pyrochlore-type Pd2In2O7 by r2SCAN + SOC -> valence spin splitting 0.00 meV, valence spin splitting coefficient α 0.00 eV Å, conduction spin splitting 0.00 meV, conduction spin splitting coefficient α 0.00 eV Å
KLaPo2 [R-3m, #166] by r2SCAN + SOC -> valence spin splitting 0.00 meV, valence spin splitting coefficient α 0.00 eV Å, conduction spin splitting 0.00 meV, conduction spin splitting coefficient α 0.00 eV Å
LiSH·H2O [C2/m, #12] by r2SCAN + SOC -> valence spin splitting 0.00 meV, valence spin splitting coefficient α 0.00 eV Å, conduction spin splitting 0.00 meV, conduction spin splitting coefficient α 0.00 eV Å
C15H8OCl4 [P1] by r2SCAN + SOC -> valence spin splitting 0.00 meV, conduction spin splitting 0.00 meV